DFT results

According to DD-PBE0 on HSE06 geometries, the Zr(Al)–Zr(Al) complex in AlN (charge +1, spin 1/2, about Cs symmetry) has a net spin on all the Al atoms of 0.12 electrons, a net spin on all the N atoms of 0.28 electrons and a net spin on all the Zr atoms of 0.60 electrons.
According to PBEsol on HSE06 geometries, the point defect Hg(Al) in sapphire (Al2O3) (charge +2, spin 1/2, about C1 symmetry) has a net spin on all the Al atoms of 0.00 electrons, a net spin on all the Hg atoms of 0.18 electrons and a net spin on all the O atoms of 0.82 electrons.